Simulation summary

We ran transition-state theory on rev-vdW-DF2//r²SCAN+rVV10 on tetrakis(dimethylamido)hafnium adsorbed on amorphous HfO2 with 6.7 F per nm² (1.19 nm² cell) (remark: not checked against measurements; one patch of a glass that a learned potential made; the slab has a lower form) and found that its Arrhenius activation energy of molecular desorption (250 °C) is 2.12 eV, its log10 of the rate constant of molecular desorption in s⁻¹ (150 °C) is -2.1, its log10 of the rate constant of molecular desorption in s⁻¹ (250 °C) is 2.8, its log10 of the rate constant of molecular desorption in s⁻¹ (350 °C) is 6.0 and its log10 of the rate constant of molecular desorption in s⁻¹ (450 °C) is 8.4.
We ran rev-vdW-DF2//r²SCAN+rVV10 on the reaction Ru(tmm)(CO)3 → Ru(tmm)(CO)2* + CO* (Ru(tmm)(CO)3 = tricarbonyl(trimethylenemethane)ruthenium) at a full inhibitor layer of 1,2-ethanedithiol (bound by ethanedithiol → C2H5S2* + ½ H2; 3.2 per nm²), less one molecule per cell, on bare Ru(0001) slab (1.57 nm² of surface per supercell) (remark: not checked against measurements; an unconfirmed saddle; other bonds change too) and found that its transition-state energy (relative to the separated reactants) is -1.25 eV, its activation barrier (from the adsorbed state) is 1.28 eV and its shift of the transition-state energy by the inhibitor (inhibited less uninhibited surface, each at its best site) is 2.09 eV.
When H2O adsorbed on a full inhibitor layer of butanoic acid (bound by nPrCOOH + NH2* → C4H7O2* + NH3; 4.3 per nm²) on a-Si3N4 surface bearing 4.3 NH2 groups and 4.3 NH groups per nm² (cell footprint 1.16 nm², gas pressure set to 10 Pa) is calculated with transition-state theory on ωB97M-V//r²SCAN+rVV10 (remark: r2SCAN+rVV10 missed its lab check on layers' densities and losses; one patch of a glass that a learned potential made; the slab has a lower form), the log10 of the equilibrium fractional coverage by the intact molecule, ignoring reactions (250 °C) is -6.2.
We ran r²SCAN+rVV10 on an inhibitor layer of acetone (bound by acetone → C3H5O* + ½ H2) on clean TiN(100) (supercell area 1.78 nm², surface density 0.6 molecules per nm²) and found that its mean length of the C-Ti bonds to the surface is 2.52 Å, its mean length of the O-Ti bonds to the surface is 2.01 Å, its mean Bader charge of a molecule's largest adsorbed fragment is -0.69 e and its change in the cell's dipole moment from the uninhibited surface (positive if its positive end points outward) is -0.15 e Å.
We ran r²SCAN+rVV10 on the reaction O-H* + LaCp3 → O-La(C5H5)2* + CpH (LaCp3 = tris(cyclopentadienyl)lanthanum) at a full inhibitor layer of (dimethylamino)trimethylsilane (bound by SiMe3(NMe2) + H* → SiC3H9* + C2H7N; 2.8 per nm²), less one molecule per cell, on a-SiO2 (4.1 OH/nm²) (1.45 nm² of surface per supercell) (remark: one patch of a glass that a learned potential made; the slab has a lower form) and found that its reacting H-C distance at the transition state is 1.35 Å, its reacting La-O distance at the transition state is 2.58 Å, its reacting O-H distance at the transition state is 1.27 Å, its reacting La-C distance at the transition state (shortest of 5) is 2.88 Å and its reacting La-C distance at the transition state (longest of 5) is 3.50 Å.
When the reaction [C6H6N]* + Ru(EtCp)2 → EtCp* + [C6H6N]Ru(EtCp) (Ru(EtCp)2 = bis(ethylcyclopentadienyl)ruthenium) at a full inhibitor layer of aniline (bound by aniline + OH* → C6H6N* + H2O; 3.3 per nm²) on hydroxylated hexagonal La2O3(0001), with 10.0 OH per nm² (1.20 nm² cell) is calculated with rev-vdW-DF2//r²SCAN+rVV10 (remark: not checked against measurements; from a constrained structure, not a true saddle; the slab has a lower form; the surface has many forms, and lower ones may exist), the transition-state energy (relative to the separated reactants) is 4.98 eV and the activation barrier (from the adsorbed state) is 5.67 eV.
When the reaction Hf(NEtMe)4 → C12H31HfN4* + H* (by C-H scission; Hf(NEtMe)4 = tetrakis(ethylmethylamido)hafnium) at a full inhibitor layer of butanethiol (bound by BuSH → C4H9S* + ½ H2; 6.1 per nm²), less one molecule per cell, on bare W(110) (1.48 nm² cell, gas at 10 Pa) is calculated with transition-state theory on r²SCAN+rVV10 (remark: not checked against measurements; a higher saddle may lie on the way; assumes that the H is carried off; the reference layer relaxed to a lower form; with estimated vibrations), the log10 of the net rate per site in s⁻¹, ignoring competing reactions (150 °C) is -25.1, the log10 of the net rate per site in s⁻¹, ignoring competing reactions (250 °C) is -21.7 and the log10 of the net rate per site in s⁻¹, ignoring competing reactions (350 °C) is -19.4.
We ran ωB97M-V//r²SCAN+rVV10 on the reaction O-H* + InCp → O-In* + CpH (InCp = (cyclopentadienyl)indium) at a full inhibitor layer of aniline (bound by aniline + OH* → C6H6N* + H2O; 4.5 per nm²), less one molecule per cell, on a-Al2O3 (7.2 OH/nm²) (1.11 nm² of surface per supercell) (remark: not checked against measurements; one patch of a glass that a learned potential made; the slab has a lower form) and found that its transition-state energy (relative to the separated reactants) is 0.47 eV, its activation barrier (from the adsorbed state) is 0.96 eV, its shift of the transition-state energy by the inhibitor (inhibited less uninhibited surface, each at its best site) is 0.42 eV, its reaction energy (from the separated reactants to the adsorbed products) is -0.91 eV and its reaction energy (from the separated reactants to the separated products) is -0.46 eV.
We ran transition-state theory on ωB97M-V//r²SCAN+rVV10 on the reaction OH* + aniline → NHPh* + H2O on Si0.5Ge0.5(100) surface with each dimer's Si bearing OH and its Ge bearing H, on alternate sides of the dimer row (cell footprint 1.22 nm², gas pressure set to 10 Pa) (remark: r2SCAN+rVV10 missed its lab check on sticking probabilities; a higher saddle may lie on the way; one random arrangement of the alloy) and found that its log10 of the reverse rate constant in s⁻¹ (250 °C) is -0.9.
When the reaction MoO2(acac)* + H2 → (MoO2(acac)·H2)* (with its H-H bond parted) on hydroxylated monoclinic ZrO2(-111), with 4.5 bridging OH per nm², carrying the product of O-H* + MoO2(acac)2 → O-MoO2(acac)* + Hacac (1.33 nm² cell, gas at 10 Pa) is calculated with transition-state theory on HSE06-D3(BJ)//r²SCAN+rVV10 (remark: not checked against measurements; a lower path may exist; with estimated vibrations), the log10 of the rate constant of the reaction from the adsorbed state in s⁻¹ (250 °C) is -3.1.
When the reaction SiMe2(NMe2)2 → SiMe2(NMe2)* + NMe2* (SiMe2(NMe2)2 = bis(dimethylamino)dimethylsilane) on w-CoO(0001) with a bridging OH density of 5.7 × 10¹⁴ cm⁻² (Co native oxide model) (1.40 nm² of surface per supercell) is calculated with r²SCAN+rVV10, the length of the new Si-O bond in the product is 1.67 Å and the length of the new N-Co bond in the product is 1.97 Å.
We ran optB88-vdW//r²SCAN+rVV10 on the reaction [C4H9O3P]H* + MoF6 → [C4H9O3P]MoF5* + HF at a full inhibitor layer of butylphosphonic acid (bound by BuPO3H2 → PC4H10O3* + ½ H2; 5.9 per nm²), less one molecule per cell, on bare Mo(110) slab (1.54 nm² of surface per supercell) (remark: not checked against measurements; from a constrained structure, not a true saddle; the reference layer relaxed to a lower form; the top may be a constrained point on the way into the layer) and found that its transition-state energy (relative to the separated reactants) is -0.41 eV.